Simulation summary

r²SCAN run on Cu3Pt2Co2 [C2/m], ε_biax = +1.5% in the (001) plane finished: net spin moment = 0.62 μB per atom
PBEsol run on CuCo9WTi [R3m], -0.75% strain applied along the [1-100] axis finished: net spin moment = 0.75 μB per atom
r2SCAN+rVV10 run on V5MgO12 [C2], -2% strain applied along the [100] axis finished: net spin moment = 0.17 μB per atom
HSE06 run on CuUKS3 [Cmcm], +0.5% strain applied along the [001] axis finished: net spin moment = 0.33 μB per atom